Calculated properties

Compound; Case; Method; Remark; Binding energy Eb of one inserted V atom [eV]
pyrite N₂Pt; vanadium interstitial defect; DFT-r2SCAN; with the framework broken; -7.58